Compound	Case	Functional	⟨S²⟩ value at R = 1.2 Å	⟨S²⟩ value at R = 1.3 Å	⟨S²⟩ value at R = 1.4 Å	⟨S²⟩ value at R = 1.5 Å	⟨S²⟩ value at R = 1.6 Å	⟨S²⟩ value at R = 1.8 Å
free pair of neutral iron and niobium atoms	lowest-energy spin-unrestricted solution found	scalar-relativistic r²SCAN	1.03	0.79	1.01	0.96	0.92	1.87